Computed values

Ti2PdPt [Cmmm] | DFT (r2SCAN) | theoretical E_g^SOC: 0.00 eV
Y₃RuIn₃Ge₂ [P-62m, no. 189], 99Ru Mössbauer spectrum | DFT (r2SCAN) | Ru isomer shift relative to Ru metal: -0.46 mm/s | eQV_zz(Ru): 0.38 mm/s | electric field gradient (EFG) V_zz at ruthenium nuclei: 4.95 ×10²¹ V/m² | quadrupole asymmetry parameter for ruthenium: 0.00
HfRh₆Zn₅ [Cmmm, no. 65] | DFT (r2SCAN) | elastic stiffness C11: 316 GPa | elastic stiffness C12: 111 GPa | elastic stiffness C13: 158 GPa | elastic stiffness C22: 321 GPa | elastic stiffness C23: 157 GPa | elastic stiffness C33: 276 GPa
LaY₂AlN [P4/mmm, no. 123] | DFT (r2SCAN) | shortest Y–N distance: 2.41 Å | shortest La–N distance: 2.52 Å | shortest La–Al distance: 3.41 Å
Mg₁₆Al₁₃ [Cm, no. 8] | DFT (r2SCAN) | elastic stiffness C46: -1.5 GPa
Cu2TeS3 [Cc] | hybrid DFT (HSE06) | theoretical min. direct gap: 1.90 eV | theoretical E_g^SOC: 1.47 eV | theoretical minimum direct band gap with spin-orbit coupling: 1.82 eV
AlNpF₆ [Fm-3m, no. 225] | r2SCAN shifted to the HSE06 gap | direct absorption onset at α = 10 μm⁻¹: 5.89 eV | 589 nm absorption coefficient due to k-conserving transitions: 0.00 per μm | ideal solar cell efficiency for a 0.5 μm thick absorber with direct absorption only: 0.1 %
CeBr₂F [R3m, no. 160] | r2SCAN+rVV10 | shortest Ce–F distance: 2.40 Å | shortest Ce–Br distance: 3.10 Å